Computed values

[SevenNet-0 (machine-learned potential)] Pb2HfTiO6 in #38: bulk modulus = 109 GPa
[optB86b-vdW] NiFe in Fmmm, +2% uniaxial strain along [100]: density of states within about 0.2 eV of the Fermi level = 0.958 states/eV per atom, spin polarisation near the Fermi level = -53.07 %, largest spin moment on one atom = 2.561 μB; vs measured: unstrained Fe0.5Ni0.5 (alloy, Fm-3m): ordered moment = 2.6 μB (for Fe, neutron diffraction and magnetometry)